Relaxed structures from a DFT study of Zn on Si's site near the interface of amorphous SiO2 on amorphous InGaZnO4

They can include metastable forms and reference structures, such as a clean host or a free molecule. Learned potentials proposed many of the starting structures, and made any amorphous part.

A periodic cell (Ga40In40O300Si69Zn41, charge +1, net moment 1 μB), relaxed in HSE06:
490
Lattice="11 11 0 -11 11 0 0 0 26.3236" pbc="T T T"
O -4.141 4.555 0.006
O -6.246 10.332 0.024
O -4.108 15.555 0.048
O 7.63 9.963 0.148
Si -1.7 10.081 0.1
Si 9.321 10.076 0.055
O -3.39 9.973 0.191
O -1.248 11.555 0.386
O 9.761 11.551 0.355
O -4.282 12.902 0.424
O 6.712 12.898 0.433
O 1.55 7.51 0.535
O 1.557 18.503 0.527
Zn 0.426 5.819 0.588
Zn 8.846 13.144 0.584
Zn -2.145 13.164 0.555
O -6.352 14.771 0.557
O 4.636 14.767 0.582
Zn 0.44 16.814 0.582
O 2.166 2.513 0.725
Ga 6.281 11.148 0.706
Ga -4.733 11.166 0.729
O 2.167 13.513 0.72
O -8.868 10.46 0.822
O 2.175 10.467 0.822
In -5.614 5.81 0.924
In 5.393 5.811 0.919
O -1.481 6.061 0.999
O -1.463 17.062 0.987
O -4.37 7.472 1.131
O 6.664 7.458 1.086
O -0.994 20.057 1.145
O -1.018 9.062 1.189
In -2.4 7.613 1.873
Ga 0.929 8.725 1.927
In -2.371 18.618 1.858
Ga 0.928 19.735 1.912
Zn 2.997 3.883 1.977
Zn 2.999 14.881 1.979
O -1.942 3.217 2.172
O 1.045 4.739 2.189
In -9.092 12.017 2.202
In 1.921 12.018 2.196
O -1.931 14.225 2.156
O 1.054 15.744 2.19
O -4.961 10.784 2.491
O 6.045 10.767 2.469
O 4.323 5.415 2.68
Zn -6.39 9.388 2.742
Zn 4.613 9.39 2.75
O 4.321 16.419 2.689
O -8.279 8.471 2.85
Ga -0.309 3.609 2.861
O 2.735 8.473 2.854
Ga -0.302 14.612 2.857
O -0.018 7.492 3.095
O 0.756 10.262 3.118
O -0.028 18.5 3.091
O 0.739 21.256 3.135
O -5.007 13.835 3.199
O 5.994 13.839 3.204
O 0.445 2.009 3.318
O 0.449 13.01 3.308
O -7.497 10.944 3.365
O 3.518 10.948 3.373
O -7.877 13.539 3.443
Zn -3.142 13.488 3.418
O 3.129 13.542 3.446
Zn 7.858 13.498 3.457
O 8.166 8.556 3.638
O -2.849 8.545 3.665
Zn 3.669 6.997 3.764
Zn 7.422 10.309 3.831
Ga -5.45 15.507 3.8
Ga 5.546 15.51 3.807
Zn 3.659 17.998 3.767
O -3.989 5.609 3.944
Zn 0.799 5.904 3.896
Zn -3.587 10.303 3.853
O -3.986 16.607 3.919
Zn 0.804 16.916 3.89
In -5.966 12.202 4.026
In 5.043 12.205 4.031
Ga -8.766 9.852 4.164
Ga 2.239 9.86 4.165
O -2.453 11.854 4.224
O 8.551 11.85 4.233
O -5.866 8.222 4.292
O 5.15 8.217 4.301
O -0.645 4.519 4.499
O -0.638 15.525 4.497
In -0.37 11.63 4.64
In -0.371 0.623 4.653
Zn 6.856 7.401 4.832
In -1.053 8.165 4.769
In -1.053 19.178 4.775
O 2.413 6.138 4.939
Zn -4.164 7.393 4.869
O 2.41 17.137 4.95
Ga -8.457 13.196 5.169
Ga 2.555 13.202 5.172
O -4.821 10.901 5.28
O 6.197 10.899 5.274
In -2.59 4.93 5.382
O -9.285 11.558 5.411
O 1.721 11.567 5.405
In -2.583 15.942 5.364
O -6.246 15.575 5.461
O 4.762 15.57 5.472
O -3.713 14.183 5.609
O 7.293 14.162 5.613
O -8.406 9.019 5.723
O 2.609 9.024 5.718
O -0.502 9.857 5.703
O -0.555 20.868 5.744
O -2.4 6.943 5.839
O -2.418 17.955 5.817
O -6.764 12.868 5.906
O 4.244 12.864 5.918
Zn -5.929 9.323 5.989
Zn 5.103 9.326 6
O 0.183 7.025 6.098
O 0.177 18.037 6.11
O -0.91 1.856 6.314
Zn -0.138 3.65 6.328
O 1.86 3.554 6.26
Ga 3.139 4.973 6.282
In -3.087 12.259 6.342
O -0.911 12.875 6.295
O 1.871 14.555 6.271
Zn -0.13 14.663 6.327
Ga 3.152 15.976 6.293
In 7.912 12.231 6.355
Ga 1.887 7.527 6.504
Ga 1.884 18.524 6.531
Ga -5.349 14.535 6.745
Ga 5.651 14.522 6.761
O -4.762 7.953 6.976
O 6.242 7.991 7.035
O -1.553 4.777 7.292
In -9.014 10.485 7.266
In 2.002 10.497 7.253
O -1.559 15.801 7.293
O 2.994 6.382 7.44
Ga -1.017 6.634 7.482
O -2.849 10.549 7.494
O 2.995 17.378 7.454
Ga -1.002 17.644 7.504
Zn -0.98 9.85 7.58
O -6.756 10.156 7.565
O 4.246 10.16 7.564
O 8.107 10.562 7.593
Ga -6.506 11.979 7.645
O 6.136 12.836 7.619
O -4.882 12.851 7.605
Zn -1.012 20.857 7.631
O -4.415 4.9 7.716
Ga 4.509 11.982 7.667
O -4.43 15.924 7.699
Ga -3.477 8.867 7.905
O -7.017 14.889 7.902
O 3.999 14.889 7.912
Ga 7.515 8.867 8.013
O 1.581 8.63 8.181
O -8.266 12.256 8.193
O 2.747 12.258 8.222
O 1.602 19.623 8.204
Zn -0.633 1.655 8.337
O -1.785 8.144 8.252
Zn -0.651 12.671 8.318
O -1.79 19.131 8.28
Zn -5.296 6.619 8.403
Zn 5.67 6.623 8.365
O 0.304 10.996 8.431
Ga 2.393 14.031 8.45
Ga 2.384 3.019 8.453
O -10.696 10.973 8.476
O 8.497 13.2 8.477
O -2.521 13.254 8.453
Ga -3.045 3.996 8.625
Ga -3.034 15.055 8.604
O 0.555 3.256 8.739
O 0.556 14.265 8.729
O 0.342 6.174 8.765
O 0.359 17.187 8.781
In 2.261 6.96 9.375
Ga 6.872 12.403 9.405
Ga -4.193 12.498 9.39
In 2.308 17.961 9.402
O -6.631 7.639 9.514
O 4.33 7.639 9.49
Ga -0.236 4.687 9.627
O -4.167 9.115 9.612
Ga -0.216 15.696 9.637
O 6.845 9.071 9.739
In -6.262 9.627 9.702
In 4.738 9.618 9.695
O -5.972 11.72 9.676
O 5.049 11.691 9.683
Zn -6.184 15.081 9.804
O -2.061 4.887 9.927
Zn 0.885 9.626 9.935
O 6.648 14.24 9.94
O -4.378 14.318 9.931
Zn 4.86 15.055 9.851
O -2.054 15.928 9.941
Zn 0.902 20.629 9.988
O -7.893 14.021 10.257
O 3.118 14.025 10.251
O -4.73 17.131 10.449
O 3.456 5.564 10.546
O -4.718 6.089 10.465
O 3.501 16.565 10.582
O 2.813 10.12 10.721
O -8.138 10.126 10.76
O -0.715 10.324 10.835
O -3.336 11.742 10.836
In -2.682 9.707 10.899
O 10.269 10.273 10.89
O 7.644 11.624 10.914
In 3.115 12.117 10.948
In -7.856 12.123 10.996
O 1.35 7.981 11.076
In 8.331 9.56 11.11
O 1.42 18.997 11.101
Ga -3.073 5.8 11.233
Ga -3.08 16.881 11.217
O 0.498 4.962 11.305
Ga -6.22 6.739 11.332
Ga 4.739 6.755 11.262
O 0.573 15.97 11.288
O -1.27 2.463 11.445
O -1.211 13.502 11.421
Zn 2.334 4.289 11.509
Zn 2.412 15.284 11.546
O -2.049 7.253 11.688
O -2.074 18.332 11.747
Ga -0.459 0.852 11.836
Ga -0.421 11.874 11.808
In 7.708 13.59 11.839
In -3.23 13.676 11.786
O 1.25 1.538 11.969
O 4.689 8.53 12.007
O 1.266 12.576 11.991
O -6.255 8.491 12.085
In 0.077 6.894 12.322
O -5.266 13.518 12.323
O 5.664 13.619 12.312
In 0.192 17.895 12.331
Zn -0.482 3.825 12.589
O -3.349 4.59 12.598
Zn -0.311 14.771 12.574
O -3.401 15.648 12.559
In -8.296 8.925 12.742
In 2.611 8.894 12.661
O -3.44 9.523 12.822
O 4.471 5.726 13.032
O 3.609 12.141 13.02
O -7.377 12.21 13.074
O 4.568 16.705 13.093
O 7.501 9.284 13.169
O 2.403 4.175 13.449
O 2.135 6.878 13.399
Ga 5.645 9.396 13.363
O 9.875 10.988 13.416
O -1.047 11.064 13.4
O 2.21 17.851 13.42
Zn -2.509 7.924 13.527
Ga -5.258 9.238 13.538
O 5.961 11.233 13.472
Si -5.865 12.595 13.547
Si 5.096 12.621 13.473
O 2.462 15.147 13.482
O -0.661 16.454 13.587
O -0.731 5.479 13.654
O -0.605 8.403 13.666
O -9.619 10.184 13.745
O -5.065 11.19 13.702
Zn -3.076 11.234 13.746
In -5.125 15.284 13.691
O -0.519 19.377 13.681
O 1.388 10.117 13.783
Zn -2.381 18.737 13.758
Si 3.041 5.625 13.896
In 5.988 15.258 13.897
Si 3.129 16.601 13.925
In 1.858 2.028 13.962
Zn 7.903 11.149 13.959
In 1.912 12.982 14.009
O -2.732 13.129 13.992
O -0.171 2.671 14.125
O 6.632 6.983 14.141
Si -0.165 9.881 14.138
O 8.201 13.062 14.058
Si -0.141 20.875 14.14
O -0.091 13.72 14.199
O -4.372 7.803 14.401
O 4.225 9.141 14.522
O -6.923 9.284 14.53
O -5.815 13.668 14.749
O 5.135 13.556 14.754
Si -1.543 2.551 14.981
Si -1.511 13.572 14.978
O -4.515 16.978 14.95
Si -1.261 5.461 15.175
Si -1.006 16.413 15.153
O -2.367 6.657 15.332
O -1.921 4.031 15.528
O -4.662 5.348 15.533
O 3.394 5.634 15.479
O -1.884 15.084 15.514
O 3.439 16.594 15.514
O -1.932 17.716 15.465
Si -4 6.769 15.605
O -0.673 10.04 15.682
O -0.586 21.026 15.71
O 2.184 12.551 15.919
O -8.852 13.007 15.918
Si 4.348 9.523 16.111
Si -6.934 9.726 16.105
O 0.308 16.438 16.069
O -1.241 1.56 16.221
O -0.046 5.751 16.172
O 5.488 10.67 16.174
O -1.283 12.572 16.22
O -5.635 10.662 16.31
O -3.123 10.825 16.49
O 7.962 10.763 16.456
O -8.242 10.533 16.578
Si -1.511 11.027 16.647
Zn -3.262 17.372 16.646
Si 9.572 11.022 16.659
O 3.011 10.143 16.758
O 4.998 8.267 16.879
Si 3.442 5.133 17.033
O -4.285 7.447 17.036
Si 3.691 16.091 17.038
O -6.73 8.464 17.077
Si -8.519 12.048 17.134
O 4.454 14.691 17.088
O -6.516 14.909 17.107
Si 6.568 11.186 17.242
Si 2.6 11.689 17.179
Si -4.502 11.255 17.269
O -4.69 12.861 17.395
O 1.946 4.758 17.534
O 6.382 12.773 17.451
Si 0.508 5.495 17.65
Si 0.707 16.421 17.626
O 2.227 15.912 17.732
Si -5.677 7.525 17.861
Si -6.025 13.623 17.948
O 4.563 17.111 17.945
O -4.433 17.302 17.935
O 3.867 12.315 17.993
O -7.219 12.541 17.979
Si 4.993 13.471 17.968
O 3.959 6.279 18.052
Si 5.28 7.223 18.1
O -1.067 10.73 18.155
O 9.97 10.779 18.189
O 1.388 11.638 18.249
O -9.726 12.01 18.205
O 0.586 17.937 18.199
O 0.661 6.97 18.3
O -0.523 4.601 18.52
O -0.338 15.5 18.459
O 6.464 10.446 18.674
O -4.562 10.612 18.751
Si -0.009 11.595 19.028
Si -0.05 0.748 19.057
O -0.747 13.02 19.199
O -0.919 2.088 19.303
O -5.215 8.118 19.302
O 5.587 8.093 19.443
O -5.639 14.131 19.438
O 5.328 14.023 19.456
O 2.594 19.075 19.539
O 2.617 8.246 19.608
Si 1.14 18.37 19.648
Si 1.255 7.381 19.73
Si -0.575 14.517 19.727
Si -0.728 3.609 19.78
Si -5.142 9.638 19.897
Si 5.831 9.628 19.916
O -6.686 9.937 20.302
O 4.343 10.075 20.391
O 0.147 19.417 20.374
O 3.074 3.803 20.511
O 1.582 6.026 20.524
O 0.209 10.944 20.474
O -10.676 11.048 20.452
O 3.153 15.075 20.481
O 1.3 17.036 20.537
O 0.221 8.304 20.568
O -1.845 14.999 20.629
O 0.576 3.615 20.709
O -1.975 4.085 20.71
O 0.71 14.508 20.687
Si -6.332 14.839 20.696
Si 4.719 14.819 20.704
O 5.064 5.408 20.831
Si -7.68 8.777 20.812
Si 3.335 8.92 20.901
O 5.35 16.302 20.893
Si 1.791 4.553 21.112
Si 1.781 15.612 21.102
O 6.743 9.816 21.225
O -4.305 9.81 21.255
Si 0.602 20.697 21.276
Si 0.6 9.672 21.368
O -6.955 7.6 21.668
O -8.839 9.502 21.671
O 4.027 7.744 21.791
O 2.172 9.641 21.754
Si -5.976 6.377 22.056
Si 4.947 6.445 22.065
O 4.942 13.965 22.054
O -5.963 14.056 22.051
Si -2.141 14.939 22.221
Si -2.223 3.946 22.301
O 6.451 6.913 22.364
O -4.544 6.979 22.44
O -3.398 13.988 22.524
O 7.514 13.996 22.576
O 1.896 4.738 22.707
O 1.894 15.779 22.695
O -0.191 20.76 22.657
O -2.118 8.014 22.849
O -0.181 9.767 22.754
Si -4.253 10.372 22.788
Si 6.764 10.353 22.77
O -2.141 19.027 22.802
O -4.917 11.842 22.906
O 6.061 11.799 22.925
O -2.453 16.407 22.871
O -0.873 3.425 23.014
O -2.511 5.39 23.03
Si -4.837 13.439 23.013
Si 6.084 13.397 23.035
O -0.808 14.447 22.985
O -2.669 10.585 23.093
O 8.342 10.599 23.081
Si -3.17 6.868 23.232
Si -3.166 17.842 23.15
O 4.334 5.608 23.338
O 4.359 16.561 23.315
Si -1.586 9.444 23.422
Si 9.422 9.444 23.373
O 6.123 9.308 23.795
O -4.915 9.371 23.843
Si 2.898 5.081 23.91
Si 2.91 16.081 23.895
O -5.161 13.92 24.528
Si -0.451 3.465 24.58
O 5.752 13.866 24.551
Si -0.433 14.474 24.561
O 2.37 17.363 24.737
O 0.725 2.389 24.833
O 2.963 3.711 24.789
O 2.34 6.354 24.758
O -3.442 6.915 24.839
O 0.724 13.384 24.835
O 2.952 14.714 24.779
O -3.435 17.854 24.761
O -1.345 9.382 25.008
O -1.308 20.386 24.957
O -8.174 9.103 25.082
O 2.823 9.098 25.079
O -8.034 11.938 25.112
O 2.972 11.94 25.1
O -0.132 4.957 25.171
O -0.118 15.961 25.165
O -1.878 3.196 25.338
O -1.874 14.205 25.297
Si 2.236 2.386 25.43
Si 2.238 13.383 25.424
In 6.195 8.437 25.599
In -4.824 8.461 25.633
In -2.305 16.281 25.646
In -2.317 5.275 25.655
Si 2.745 7.595 25.72
Si 2.752 18.596 25.715
Si -7.847 10.499 25.888
Si 3.17 10.498 25.872
Si -5.036 14.227 26.108
Si 5.937 14.212 26.116
O -6.697 7.298 26.193
O 4.3 7.293 26.191
O 4.781 10.325 26.294

A periodic cell (Ga40In40O300Si69Zn41), relaxed in HSE06:
490
Lattice="11 11 0 -11 11 0 0 0 26.3236" pbc="T T T"
O -6.232 10.33 0.01
O -4.113 15.554 0.022
O 7.628 9.962 0.138
Si -1.696 10.071 0.092
Si 9.32 10.073 0.052
O -3.387 9.967 0.174
O -1.249 11.546 0.377
O 9.756 11.549 0.355
O -4.276 12.897 0.422
O 6.717 12.902 0.426
O 1.549 7.504 0.527
O 1.565 18.505 0.525
Zn 0.432 5.81 0.598
Zn 8.847 13.143 0.597
Zn -2.144 13.154 0.585
O -6.348 14.763 0.557
O 4.641 14.767 0.581
Zn 0.443 16.817 0.578
O 2.168 2.506 0.726
Ga -4.723 11.161 0.732
Ga 6.29 11.154 0.699
O 2.184 13.509 0.716
O -8.849 10.457 0.824
O 2.16 10.464 0.813
In -5.605 5.808 0.918
In 5.396 5.804 0.917
O -1.476 6.056 0.996
O -1.464 17.065 0.974
O -4.353 7.463 1.126
O 6.646 7.466 1.105
O -0.996 20.053 1.137
O -1.016 9.055 1.184
In -2.387 7.602 1.89
Ga 0.94 8.719 1.929
In -2.377 18.614 1.854
Ga 0.946 19.732 1.917
Zn 3.01 3.873 1.98
Zn 3.011 14.883 1.984
O -1.935 3.219 2.174
O 1.063 4.741 2.195
In -9.069 12.013 2.208
In 1.94 12.018 2.192
O -1.931 14.229 2.17
O 1.07 15.744 2.173
O -4.941 10.77 2.49
O 6.069 10.783 2.461
O 4.328 5.405 2.674
Zn 4.639 9.392 2.717
O 4.341 16.425 2.688
O 2.739 8.473 2.838
Zn -6.366 9.384 2.764
Ga -0.288 14.613 2.843
Ga -0.301 3.614 2.859
O -8.263 8.469 2.854
O -0.01 7.487 3.095
O -10.242 10.255 3.135
O 0.769 10.254 3.128
O -0.014 18.501 3.083
O -4.997 13.822 3.184
O 6.012 13.859 3.193
O 0.456 2.012 3.312
O 3.542 10.95 3.339
O 0.455 13.003 3.272
O -7.472 10.933 3.376
O -7.852 13.51 3.421
O 3.145 13.54 3.448
Zn -3.129 13.503 3.463
Zn 7.875 13.52 3.486
O 8.175 8.559 3.629
Zn 3.688 6.996 3.744
O -2.825 8.54 3.679
Zn 7.444 10.317 3.823
Ga -5.426 15.499 3.786
Ga 5.568 15.525 3.811
Zn 3.684 18.003 3.775
Zn 0.82 5.904 3.914
Zn -3.561 10.303 3.85
O -3.97 16.615 3.888
Zn 0.826 16.921 3.884
O -3.972 5.629 3.964
In -5.95 12.202 4.047
In 5.063 12.217 4.012
O 5.159 8.224 4.249
Ga -8.749 9.852 4.172
Ga 2.274 9.864 4.151
O -2.423 11.846 4.222
O 8.567 11.857 4.234
O -5.847 8.225 4.313
O -0.665 4.552 4.468
O -0.612 15.537 4.472
In -0.334 11.624 4.624
In -0.354 0.627 4.651
Zn 6.861 7.405 4.825
In -1.017 8.171 4.782
In -1.041 19.182 4.766
Zn -4.136 7.41 4.896
O 2.429 17.138 4.941
O 2.438 6.172 4.953
Ga -8.455 13.198 5.152
Ga 2.598 13.2 5.188
O -4.788 10.897 5.282
O 6.205 10.905 5.251
In -2.567 15.946 5.336
In -2.588 4.942 5.415
O -9.275 11.555 5.42
O 1.764 11.56 5.393
O -6.222 15.569 5.436
O 4.786 15.577 5.476
O -3.673 14.178 5.567
O 7.321 14.155 5.598
O -8.382 9.031 5.731
O 2.661 9.041 5.707
O -0.528 9.877 5.723
O -0.591 20.882 5.734
O -2.395 17.951 5.798
O -2.353 6.951 5.861
O -6.782 12.837 5.921
O 4.293 12.872 5.918
Zn -5.904 9.339 6.009
Zn 5.103 9.351 5.952
O 1.809 3.608 6.076
O 0.249 7.054 6.112
O 0.203 18.054 6.099
O -0.889 1.871 6.306
Zn -0.126 3.665 6.264
Ga 3.14 4.936 6.268
In -3.037 12.264 6.33
O -0.837 12.876 6.262
O 1.903 14.565 6.251
Zn -0.092 14.672 6.287
Ga 3.171 15.985 6.288
In 7.944 12.222 6.359
Ga 1.974 7.528 6.501
Ga 1.902 18.542 6.536
Ga -5.369 14.539 6.767
Ga 5.668 14.51 6.756
O 6.227 7.965 6.919
O -4.722 7.965 6.986
O -1.524 15.793 7.247
O -1.493 4.778 7.294
In -8.961 10.519 7.285
In 2.055 10.495 7.257
O 3.195 6.433 7.408
O 3.03 17.396 7.439
Ga -0.961 6.644 7.482
Ga -0.978 17.637 7.489
Zn -0.966 9.877 7.612
O 4.29 10.138 7.57
O -6.743 10.17 7.581
O 8.071 10.534 7.593
O -2.861 10.582 7.573
O 6.18 12.836 7.616
O -4.853 12.863 7.581
Zn -1.025 20.884 7.631
O -4.367 4.892 7.695
Ga -6.472 11.992 7.697
Ga 4.566 11.956 7.685
O -4.439 15.926 7.675
O 3.915 3.916 7.784
Ga -3.442 8.865 7.942
O 4.033 14.905 7.921
Zn 5.297 6.555 8.006
Ga 7.498 8.794 7.961
O 1.662 8.617 8.179
O 2.8 12.263 8.193
O -1.779 19.129 8.236
O 1.635 19.641 8.21
Zn -0.547 1.711 8.318
O -1.739 8.152 8.258
O -8.212 12.285 8.327
Zn -0.564 12.681 8.286
Zn -5.265 6.618 8.403
O -10.671 10.993 8.43
O 0.362 10.987 8.433
O -2.446 13.229 8.352
O 8.553 13.203 8.473
Ga 2.451 14.023 8.482
Ga -3.007 15.04 8.541
Ga 2.521 3.07 8.628
Ga -3.009 3.991 8.631
O 0.415 6.17 8.744
O 0.617 14.269 8.732
O 0.676 3.27 8.824
O 0.396 17.181 8.753
Ga -4.045 12.405 9.316
In 2.288 7.007 9.417
Ga 6.928 12.376 9.393
In 2.341 17.96 9.389
O -6.601 7.639 9.513
O 4.443 7.573 9.504
Ga -0.194 4.709 9.638
Ga -0.193 15.696 9.618
O 6.877 8.99 9.699
O -4.12 9.056 9.657
In -6.205 9.622 9.747
In 4.801 9.573 9.73
O -5.866 11.701 9.67
O 5.113 11.661 9.67
O -2.032 15.957 9.844
O -2.032 4.926 9.911
O -4.168 14.21 9.896
O 6.683 14.222 9.935
Zn 4.902 15.07 9.858
Zn 0.96 9.661 9.984
Zn 0.938 20.626 9.959
O 3.188 14.002 10.271
O -4.723 6.043 10.45
O -7.685 14.103 10.384
Zn -5.849 14.924 10.501
O 3.496 16.562 10.58
O 3.28 5.715 10.71
O 2.901 10.11 10.725
O -8.08 10.154 10.794
O -0.67 10.316 10.835
O -3.256 11.666 10.813
O -4.85 16.729 10.831
O -0.685 21.285 10.827
O 7.709 11.6 10.893
In 8.389 9.505 11.025
In -2.614 9.621 10.957
In -7.809 12.146 11.031
In 3.22 12.1 11.011
O 1.364 8.038 11.135
O 1.469 19.009 11.075
Ga -3.064 5.813 11.229
Ga -3.028 16.808 11.209
O 0.476 4.991 11.335
Ga -6.211 6.724 11.335
Ga 4.705 6.738 11.331
O 0.561 15.965 11.284
O -1.237 2.486 11.41
O -1.138 13.492 11.363
Zn 2.391 15.259 11.524
Zn 2.317 4.324 11.587
O -1.994 18.285 11.58
O -2.088 7.306 11.697
Ga -0.422 0.868 11.77
Ga -0.367 11.873 11.801
In -3.155 13.572 11.774
In 7.735 13.582 11.811
O 1.287 1.563 11.945
O 1.331 12.549 11.979
O -6.225 8.491 12.072
O 4.725 8.47 12.077
O -5.258 13.718 12.2
O 5.714 13.475 12.343
In 0.227 17.895 12.287
In 0.129 6.921 12.387
Zn -0.497 3.84 12.598
O -3.359 4.58 12.573
Zn -0.458 14.854 12.582
O -3.073 15.535 12.555
In -8.286 8.928 12.726
In 2.674 8.909 12.764
O -3.456 9.551 12.879
O 7.599 9.267 13.007
O 3.633 12.11 13.088
O -7.331 12.446 13.094
O 4.602 16.68 13.078
O 4.432 5.688 13.151
O 9.937 11.034 13.356
O -1.067 11.07 13.371
O 2.255 17.859 13.388
O 2.301 4.199 13.523
O 2.111 6.886 13.486
Ga -5.251 9.287 13.52
Si 5.152 12.495 13.539
Si -5.796 12.824 13.496
O 2.49 15.15 13.456
Zn -2.529 7.922 13.572
Ga 5.73 9.134 13.553
O 5.956 11.074 13.579
O -5.063 11.367 13.613
O -0.628 16.534 13.62
Zn -2.352 18.675 13.594
O -0.495 19.41 13.566
O -0.781 5.495 13.65
O -0.635 8.417 13.701
Zn 7.927 11.107 13.717
In -4.852 15.582 13.696
O 1.358 10.147 13.774
O -9.589 10.195 13.754
Zn -3.087 11.249 13.801
O -4.096 17.611 13.822
In 5.996 15.184 13.889
Si 3.155 16.598 13.9
In 1.841 2.069 13.973
Si 3.007 5.615 13.986
In 1.911 13.031 13.986
O 8.196 13.023 13.987
O -2.721 13.129 13.978
O -0.19 2.675 14.132
Si -0.183 9.909 14.133
Si -0.132 20.887 14.088
O -0.113 13.748 14.154
O -4.403 7.823 14.425
O 4.052 9.242 14.525
O -6.902 9.348 14.486
O 6.244 7.599 14.664
O -5.59 13.922 14.661
O 5.211 13.481 14.789
Si -1.582 2.514 14.948
Si -1.519 13.628 14.959
Si -1.312 5.43 15.168
Si -1.068 16.499 15.174
O -2.403 6.637 15.34
O -1.935 17.836 15.444
O -1.987 3.996 15.483
O -4.697 5.334 15.497
O -1.93 15.138 15.453
O 3.429 16.596 15.496
O 3.313 5.63 15.576
Si -4.04 6.754 15.598
O -0.647 21.009 15.643
O -0.675 10.1 15.681
O 2.144 12.821 15.942
O -8.803 13.006 15.922
Si 4.116 9.606 16.114
Si -6.925 9.747 16.074
O 0.244 16.46 16.098
O -1.317 1.521 16.192
O -0.099 5.685 16.177
O -1.293 12.639 16.219
Zn -3.578 17.961 16.227
O 5.393 10.596 16.252
O -5.623 10.681 16.269
O 7.906 10.686 16.503
O -3.121 10.865 16.461
O -8.242 10.522 16.566
Si 9.511 10.975 16.623
Si -1.511 11.091 16.636
O 2.807 10.354 16.678
O -4.305 7.398 17.049
O 4.493 8.331 17.004
O -6.716 8.473 17.027
Si 3.666 16.087 17.02
Si 3.371 5.072 17.1
Si -8.516 12.032 17.135
O 4.486 14.719 17.076
O -6.592 14.845 17.131
Si 2.505 11.888 17.17
Si 6.515 11.131 17.26
Si -4.503 11.264 17.25
O -4.708 12.862 17.398
O 6.361 6.44 17.537
O 6.346 12.725 17.46
O 1.87 4.68 17.582
Si 0.682 16.413 17.633
Si 0.448 5.444 17.66
O 2.201 15.879 17.702
Si -5.706 7.52 17.849
O 4.498 17.13 17.942
Si 5.092 7.244 18.044
O 3.806 12.391 18.011
O -7.218 12.479 18.012
Si 4.989 13.486 17.962
Si -6.049 13.591 17.973
O 9.974 10.742 18.141
O 3.877 6.171 18.176
O -1.09 10.79 18.151
O 1.294 11.875 18.244
O -9.743 12.006 18.182
O 0.61 17.928 18.217
O 0.61 6.928 18.293
O -0.598 4.572 18.534
O -0.348 15.499 18.49
O 6.44 10.414 18.706
O -4.565 10.597 18.724
Si -0.069 0.715 19.02
Si -0.071 11.677 19.047
O -0.945 2.047 19.293
O -5.253 8.122 19.29
O -0.887 13.046 19.303
O 5.572 8.026 19.406
O 5.347 14.044 19.446
O -5.655 14.099 19.46
O 2.575 8.195 19.606
O 2.604 19.09 19.552
Si 1.194 7.358 19.721
Si 1.164 18.355 19.66
Si -0.755 3.563 19.784
Si -0.628 14.554 19.769
Si -5.152 9.64 19.882
Si 5.802 9.557 19.909
O -6.686 9.959 20.31
O 4.313 10.013 20.375
O -10.689 11.014 20.414
O 0.226 10.96 20.449
O 0.158 19.381 20.402
O 3.063 3.845 20.503
O 0.169 8.322 20.526
O 3.129 14.997 20.479
O 1.35 17.021 20.541
O 1.477 6.019 20.558
O 0.567 3.573 20.693
O -1.992 4.036 20.729
O 0.668 14.51 20.716
Si -6.345 14.825 20.707
Si 4.707 14.814 20.692
O -1.872 15.091 20.678
Si -7.679 8.798 20.826
O 5.111 5.374 20.853
Si 3.302 8.869 20.892
O 5.283 16.321 20.872
Si 1.755 4.543 21.112
Si 1.779 15.582 21.105
O 6.699 9.741 21.233
O -4.302 9.803 21.235
Si 0.577 9.674 21.337
Si 0.595 20.687 21.27
O -6.95 7.631 21.693
O -8.844 9.521 21.678
O 2.143 9.598 21.743
O 4.007 7.698 21.78
O 4.959 13.977 22.047
Si -5.989 6.386 22.055
Si 4.948 6.419 22.071
O -6.01 14.023 22.061
Si -2.223 3.92 22.321
Si -2.17 14.949 22.262
O 6.442 6.906 22.394
O -4.535 6.95 22.417
O -3.433 13.993 22.523
O 7.522 13.969 22.616
O -0.212 20.77 22.642
O 1.879 4.711 22.709
O -0.203 9.776 22.723
O 1.903 15.761 22.697
O -2.118 8.001 22.842
Si 6.731 10.325 22.758
Si -4.264 10.355 22.775
O -2.143 19.011 22.813
O -4.928 11.824 22.895
O 6.039 11.781 22.887
O -0.864 3.412 23.024
O -2.505 5.374 23.034
Si -4.865 13.421 23.013
Si 6.078 13.376 23.032
O -0.836 14.428 23.004
O -2.48 16.391 22.98
O -2.683 10.571 23.093
O 8.311 10.577 23.064
Si -3.17 6.854 23.225
Si -3.182 17.849 23.191
O 4.324 5.582 23.337
O 4.36 16.568 23.319
Si -1.593 9.435 23.413
Si 9.409 9.442 23.366
O -4.924 9.344 23.822
O 6.089 9.308 23.809
Si 2.884 5.069 23.906
Si 2.913 16.077 23.897
O 5.728 13.83 24.549
O -5.18 13.893 24.531
Si -0.445 3.454 24.592
Si -0.433 14.461 24.574
O 2.333 6.354 24.74
O 2.37 17.361 24.736
O 0.725 2.372 24.839
O 2.954 3.708 24.795
O -3.442 6.909 24.829
O 0.733 13.378 24.833
O 2.961 14.711 24.78
O -3.446 17.887 24.8
O -1.309 20.399 24.947
O -1.336 9.376 24.997
O -8.167 9.101 25.079
O 2.827 9.093 25.076
O -8.027 11.934 25.11
O 2.979 11.933 25.097
O -0.121 4.946 25.179
O -0.112 15.953 25.163
O -1.873 3.192 25.346
O -1.864 14.194 25.325
Si 2.237 2.377 25.434
Si 2.247 13.379 25.423
In 6.177 8.442 25.616
In -4.816 8.459 25.629
In -2.304 16.275 25.635
In -2.311 5.273 25.653
Si 2.742 7.587 25.712
Si 2.759 18.594 25.713
Si -7.835 10.495 25.887
Si 3.167 10.492 25.873
Si -5.036 14.217 26.105
Si 5.934 14.207 26.105
O -6.69 7.294 26.186
O 4.294 7.28 26.183
O -4.146 4.554 26.296
O 4.774 10.32 26.314
